First-principles data

| Formula | Space group | Functional | Remark | Total energy with respect to the P4/mmm-ordered phase [meV atom⁻¹] |
|---|---|---|---|---|
| Nb₂CN | No. 227 | DFT-r2SCAN | doubtful: it includes the strain energy of another functional's geometry | -39.41 |
| ordered PbS₀.₂₅Se₀.₇₅ | No. 74 | revPBE | doubtful: it includes the strain energy of another functional's geometry | -0.707 |
| NbZrN₂ | No. 74 | PET-MAD-S 1.6 (machine-learned potential) | - | -11.39 |
| MgCaO₂ | No. 74 | SevenNet-0 (machine-learned potential) | - | -31.58 |
| ordered Ga₀.₂₅Sc₀.₇₅N | No. 139 | DFT-PBEsol | doubtful: it includes the strain energy of another functional's geometry | 16.07 |
| Mg4SSeTe2 | I4/mmm | DFT-PBE | - | -38.27 |
| ordered Sc₀.₅Ga₀.₅N | No. 227 | DFT-PBEsol | - | -52.00 |
| SnCd₃Te₄ | No. 139 | DFT-PBE | doubtful | -8.067 |